{"formula": "amorphous gallium-zinc oxide (1:1 Ga:Zn)", "case": "O atom (bonded to 2 Ga and 1 Zn at 1.82 to 1.96 Å) (the higher in coupling of 2 such), non-defective cell, melt-quench realization 4", "xc": "r²SCAN", "remark": "such values missed their lab check; a learned potential made the glass", "oxygen-17 quadrupolar coupling C_Q [MHz]": 5.82, "quadrupolar asymmetry": 0.24}
{"formula": "low-cristobalite SiO2(101) (single-silanol coverage: 4.9 nm⁻²)", "case": "band of the bend of OH bonded to B (mixed with the symmetric B-O stretch of OH bonded to B; the 3rd highest in wavenumber of 3 such; one mode per cell) at the reacting site before the step B-O-H* + Hf(NMe2)4 → B-O-Hf(NMe2)3* + HNMe2 (earlier: BCl3 binds at O-H and loses Cl as HCl, then H2O replaces the grafted group's Cl with OH, releasing HCl (twice)), slab model with a cell area of 1.6 nm²", "xc": "rev-vdW-DF2", "remark": "not checked against measurements", "IIR per cell (E ⊥ surface) [km/mol]": 25}
{"formula": "reaction Al(iPr-amd)(CH3)2* → Al(iPr-amd)(CH3)* + CH3* on Al/Cu-terminated η2-CuAl(001) (axes b < c < a)", "case": "iPr-amd: N,N'-diisopropylacetamidinate", "xc": "RPBE//rev-vdW-DF2", "remark": "this method puts whole depositions too far uphill", "reaction energy for separately adsorbed reactants and products [eV]": -1.07}
{"formula": "the reaction CCCHO* → CHCC* + O* on Ir(100)", "xc": "harmonic transition-state theory on optB88-vdW//rev-vdW-DF2", "remark": "the same calculation in rev-vdW-DF2 missed its lab check on barriers", "log10 kf(200 °C) in s⁻¹": 4.6, "log10 kf(300 °C) in s⁻¹": 6.0, "log10 kf(400 °C) in s⁻¹": 7.1, "log10 of the backward rate constant in site⁻¹ s⁻¹ at 300 °C and unit coverages": 8.2}